- trigonal Al5Ga3N7As (space group P3m1): PET-OMat-S (machine-learned potential) enthalpy of formation -0.9 eV per atom
- orthorhombic Cd5Zn3Rb2P2As4 (space group Fmm2): SevenNet-0 (machine-learned potential) enthalpy of formation -0.2 eV per atom
- rhombohedral NiCaBr6 (space group R-3): hybrid DFT (HSE06) enthalpy of formation -0.9 eV per atom
- monoclinic HgZnS2 (space group P21/m): r²SCAN+rVV10 enthalpy of formation -0.5 eV per atom
- tetragonal Pb2Sn2SeTe3 (space group I4/mmm): PET-OMAD-S (machine-learned potential) enthalpy of formation -0.3 eV per atom
- trigonal Zn7MgO8 (space group P3m1): DFT (PBEsol) enthalpy of formation -1.6 eV per atom
- cubic Ir2RuGe (space group Fm-3m): DFT (r2SCAN) (remark: doubtful) enthalpy of formation 0.3 eV per atom
- triclinic BiIn2Cu2Co2Sb (space group P1), ordered P1 structure with 67% unlike-atom pairs: hybrid DFT (HSE06) (remark: doubtful: it includes the strain energy of another functional's geometry) enthalpy of formation 0.2 eV per atom
- cubic RuTlCsF6 (space group F-43m): DFT (r2SCAN) enthalpy of formation -2.3 eV per atom
- tetragonal dichromium carbide (space group I4/mcm): RPA@r²SCAN (remark: doubtful: it includes the strain energy of another functional's geometry) enthalpy of formation 0.0 eV per atom
- hexagonal PdBaO3 (space group P63mc): DFT (r2SCAN) enthalpy of formation -1.7 eV per atom
- Au3AgPb4 (space group R3m): SevenNet-l3i5 (machine-learned potential) enthalpy of formation 0.0 eV per atom